BaGa₂B₂S₇ [R32, rhombohedral] was studied in DFT (r2SCAN) (remark: doubtful), where its directionally averaged hole effective mass (harmonic mean) equals 5.311 m_e.